DFT results

When Cl at the F position (2-fold site) in F5Rb2Ti (P4/mmm) (1/20 substitution) is calculated with r2SCAN, the unit-cell edge length a is 6.323 angstrom, the c lattice constant is 4.160 angstrom, the mean dopant-site bond length (CN = 2) is 2.369 angstrom and the atomic volume change ΔΩ/Ω0 is 7.040 %. We ran r2SCAN on W at the Mo position (8-fold site) in Mo3Nb4Ru7 (P2/m) (1/6 substitution) and found that its unit-cell edge length a is 6.845 angstrom, its b-axis lattice constant is 2.991 angstrom, its c lattice constant is 10.77 angstrom, its mean dopant-site bond length (CN = 8) is 2.601 angstrom and its atomic volume change ΔΩ/Ω0 is 0.034 %. We ran r2SCAN on Al5As6In2Sb (Cm) and found that its unit-cell edge length a is 18.07 angstrom, its b-axis lattice constant is 4.150 angstrom and its c lattice constant is 10.14 angstrom. When Au substituting for Mn in thortveitite-type Mn2P2O7 (C2/m) (1 in 8) is calculated with r2SCAN (remark: not the ground state), the unit-cell edge length a is 6.691 angstrom, the b-axis lattice constant is 8.605 angstrom, the c lattice constant is 4.536 angstrom, the mean dopant-site bond length (CN = 6) is 2.449 angstrom and the atomic volume change ΔΩ/Ω0 is 0.890 %. When Sn at the In position (next to 2 As and 2 P) in As2Ga3InP2 (Pmm2) (1/4 substitution) is calculated with r2SCAN, the unit-cell edge length a is 4.024 angstrom, the b-axis lattice constant is 8.033 angstrom, the c lattice constant is 11.37 angstrom, the mean dopant-site bond length (CN = 4) is 2.603 angstrom and the atomic volume change ΔΩ/Ω0 is 0.892 %. When C at the Se position in Se4Ti5 (I4/m) (1/12 substitution) is calculated with r2SCAN, the unit-cell edge length a is 9.648 angstrom, the c lattice constant is 3.479 angstrom, the mean dopant-site bond length (CN = 6) is 2.211 angstrom and the atomic volume change ΔΩ/Ω0 is -1.135 %. When Ga at the Au position in Au2BaCa2 (I4/mmm) (1/10 substitution) is calculated with r2SCAN, the unit-cell edge length a is 4.876 angstrom, the c lattice constant is 13.19 angstrom, the mean dopant-site bond length (CN = 5) is 3.040 angstrom and the atomic volume change ΔΩ/Ω0 is 0.568 %. We ran r2SCAN on Bi at the As position in Th3P4-type As4Pa3 (1/16 substitution) and found that its unit-cell edge length a is 8.616 angstrom, its mean dopant-site bond length (CN = 9) is 3.151 angstrom and its atomic volume change ΔΩ/Ω0 is 1.903 %. We ran r2SCAN on Zn at the Hg position (site 1 of 2) in BeHg6Te7 (R3) (1/12 substitution) and found that its unit-cell edge length a is 11.96 angstrom, its c lattice constant is 11.09 angstrom, its mean dopant-site bond length (CN = 4) is 2.670 angstrom and its atomic volume change ΔΩ/Ω0 is -1.601 %. We ran r2SCAN on CuHfInSe4 (Imma) and found that its unit-cell edge length a is 7.642 angstrom, its b-axis lattice constant is 7.759 angstrom and its c lattice constant is 11.22 angstrom. We ran r2SCAN on La at the Sr position in Ca2Ga2Sr (P4/mbm) (1/6 substitution) and found that its unit-cell edge length a is 8.269 angstrom, its c lattice constant is 4.368 angstrom, its mean dopant-site bond length (CN = 4) is 3.258 angstrom and its atomic volume change ΔΩ/Ω0 is -0.730 %. We ran HSE06 on Li at the Ta position in beta-NOTa (1/8 substitution) and found that its unit-cell edge length a is 5.171 angstrom, its b-axis lattice constant is 4.660 angstrom, its c lattice constant is 5.379 angstrom, its mean dopant-site bond length (CN = 7) is 2.191 angstrom and its atomic volume change ΔΩ/Ω0 is 0.234 %. When Sn substituting for Bi in Sc4BBi2 (I4/mmm) (1 in 10) is calculated with r2SCAN, the unit-cell edge length a is 4.601 angstrom, the c lattice constant is 15.09 angstrom, the mean dopant-site bond length (CN = 9) is 3.135 angstrom and the atomic volume change ΔΩ/Ω0 is -0.311 %. We ran r2SCAN on Cu substituting for Co in Co2AuSn4 (R-3m) (1 in 8) and found that its unit-cell edge length a is 4.187 angstrom, its c lattice constant is 26.97 angstrom, its mean dopant-site bond length (CN = 8) is 2.696 angstrom and its atomic volume change ΔΩ/Ω0 is 0.930 %. We ran HSE06 on S at the O position (site 2 of 5) in monoclinic Lu2O3 (1/18 substitution) and found that its unit-cell edge length a is 14.02 angstrom, its b-axis lattice constant is 3.427 angstrom, its c lattice constant is 8.624 angstrom, its mean dopant-site bond length (CN = 4) is 2.538 angstrom and its atomic volume change ΔΩ/Ω0 is 4.169 %. When a (100)-cut slab of FeNiPt (slab thickness of about 8 Å, surface indexed in the ordered cell) is calculated with PBEsol, the unit-cell edge length a is 4.543 angstrom, the b-axis lattice constant is 7.778 angstrom, the ⟨dNN⟩ is 2.522 angstrom and the vertical height h between the lowest and highest atoms is 6.400 angstrom. We ran r2SCAN on Bi at the Sb position in HgSb2 (P-3m1) (16.7% Bi doping) and found that its unit-cell edge length a is 4.303 angstrom, its mean dopant-site bond length (CN = 6) is 3.144 angstrom and its atomic volume change ΔΩ/Ω0 is 1.758 %. We ran r2SCAN on A15 Cr3Rh and found that its unit-cell edge length a is 4.593 angstrom. In the lab, it shows a = 4.656 Å (A15, annealed at 1200 C). We ran r2SCAN on Co at the Cu position in Al10Cu2Pt3 (I4/mmm) (1/4 substitution) and found that its unit-cell edge length a is 4.119 angstrom, its c lattice constant is 29.25 angstrom, its mean dopant-site bond length (CN = 8) is 2.425 angstrom and its atomic volume change ΔΩ/Ω0 is -0.539 %. We ran HSE06 on Cr at the Ti position in beta-Al2O5Ti (1/6 substitution) and found that its unit-cell edge length a is 3.581 angstrom, its b-axis lattice constant is 9.331 angstrom, its c lattice constant is 9.621 angstrom, its mean dopant-site bond length (CN = 6) is 1.925 angstrom and its atomic volume change ΔΩ/Ω0 is -0.547 %. We ran r2SCAN on Se at the C position in Al2CNb3 (P4132) (1/4 substitution) and found that its unit-cell edge length a is 7.221 angstrom, its mean dopant-site bond length (CN = 6) is 2.484 angstrom and its atomic volume change ΔΩ/Ω0 is 5.426 %. We ran r2SCAN on HfRu2FeC (C2/m) and found that its unit-cell edge length a is 5.732 angstrom, its b-axis lattice constant is 5.731 angstrom, its c lattice constant is 3.836 angstrom, its ρ is 11.82 g/cm³, its ⟨dNN⟩ is 2.136 angstrom and its average nearest-neighbor distance around Hf (CN = 12) is 2.815 angstrom. We ran r2SCAN on Sb at the Zn position in H5Rb3Zn (I4/mcm) (1/4 substitution) and found that its unit-cell edge length a is 7.921 angstrom, its c lattice constant is 11.90 angstrom, its mean dopant-site bond length (CN = 4) is 2.000 angstrom and its atomic volume change ΔΩ/Ω0 is 4.703 %. When In at the Al position in NiAs-type AlP (1/18 substitution) is calculated with r2SCAN, the unit-cell edge length a is 3.610 angstrom, the c lattice constant is 5.760 angstrom, the mean dopant-site bond length (CN = 6) is 2.634 angstrom and the atomic volume change ΔΩ/Ω0 is 2.000 %.